DFT results

When an M-phase (P21/c) ZrO₂ (1̄11) film with 5 layers of metal ions and vacuum on both sides (after adsorption of 1 HF per 44 Å² on each of the two surfaces) is calculated with PBEsol on r2SCAN+rVV10 geometries (remark: not checked against measurements), the surface energy (mean of both faces, relative to the crystal and free HF at 0 K) is 0.44 J/m², the energy relative to the bulk monoclinic (P21/c) phase and free HF at 0 K is 121.0 meV per cation and the energy change from the bare film (per HF taken up, negative if favorable) is -1.788 eV. We ran r2SCAN+rVV10 on a free-standing (110) film of 8 cation layers cut from monoclinic (P21/c) HfO2 (with 1 × (3 O replaced by 2 N) on each face per 38 Å² cell) (remark: not checked against measurements) and found that its surface energy (mean of both faces, relative to the crystal and free NH3 and H2O at 0 K) is 4.08 J/m², its energy relative to the bulk monoclinic (P21/c) phase and free NH3 and H2O at 0 K is 1205.9 meV per cation, its energy change from the bare film (per 3 O replaced by 2 N, taking up NH3 and giving off H2O, negative if favorable) is 5.155 eV, its magnitude of the difference between its faces' vacuum levels is 0.00 eV and its change in ionisation energy from the bare film (from the bulk band edge, mean of both faces) is 0.07 eV. We ran PBEsol on r2SCAN+rVV10 geometries on an unsupported (110) nanosheet comprising 8 cationic layers of orthorhombic Pca21-Hf₀.₅Zr₀.₅O₂ (P_s along c, interleaved Hf and Zr atomic layers, double-sided HF adsorption, 1 per side per 37 Å² cell) (remark: not checked against measurements) and found that its surface energy (mean of both faces, relative to the crystal and free HF at 0 K) is 0.47 J/m², its energy relative to the bulk monoclinic (P21/c) phase and free HF at 0 K is 191.5 meV per cation, its energy of the crystal that it was cut from relative to the bulk monoclinic (P21/c) phase is 55.8 meV per cation and its energy change from the bare film (per HF taken up, negative if favorable) is -2.570 eV. We ran LDA on rescaled PBEsol geometries on the (335) surface of NiSi2 (fluorite structure, unreconstructed, terrace ending in a whole Si-Ni-Si layer, vicinal to (111), lowest-energy edge termination in PBEsol at midway chemical potentials, whose least coordinated atom is Si with 5 neighbours, stoichiometric) (remark: not checked against measurements) and found that its surface energy is 1.51 J/m². When a suspended 6-cation-layer-thick TiO₂ membrane cut parallel to the (001) plane of anatase (I41/amd) ((2×2) surface cell of 57 Å², 3 H₂O adsorbed per side) is calculated with r2SCAN+rVV10 (remark: this method missed its lab check), the surface energy (mean of both faces, relative to the crystal and free H2O at 0 K) is 0.23 J/m² and the energy change from the bare film (per H2O taken up, negative if favorable) is -1.334 eV. We ran r2SCAN+rVV10 on a freestanding Ga₂O₃ membrane with (001) faces and 6 cation layers, taken from the β polymorph (C2/m) (Miller indices referred to a 12.2 × 3.0 × 5.8 Å cell, 2×1 surface cell, 2 NH₃ adsorbed per 37 Å² cell on each surface) (remark: not checked against measurements) and found that its surface energy (mean of both faces, relative to the crystal and free NH3 at 0 K) is 0.22 J/m², its energy relative to the bulk β (C2/m) phase and free NH3 at 0 K is 42.4 meV per cation and its energy change from the bare film (per NH3 taken up, negative if favorable) is -1.919 eV. We ran optB88-vdW//rev-vdW-DF2 on a (101̄0) slab of palladium silicide Pd₂Si (P6̄2m) (outer planes as cut: Si/Pd/Pd/Si at depths of 0.0/0.3/1.5/1.9 Å) (remark: not checked against measurements) and found that its surface energy (at mid-range chemical potentials) is 1.96 J/m².